Calculated properties

At the RS-DDH level, HgPtCl6 (space group C2/m) (-3% uniaxial strain along [001]) shows a calculated VBM–CBM gap of 3.09 eV. At the r²SCAN+SOC level, indium vanadate-V shows a calculated VBM–CBM gap of 1.98 eV. According to HSE06+D3(BJ), InSbSe3 (space group Cmc21) has a calculated VBM–CBM gap of 0.70 eV. Measurements on InSbSe3 (α, orthorhombic) find a band gap of 1.1 eV. According to LDA (VWN), Hf2V2C3N (space group Pmmm) (on the lattice of Hf2Ta2C3N) has a calculated VBM–CBM gap of 0.00 eV.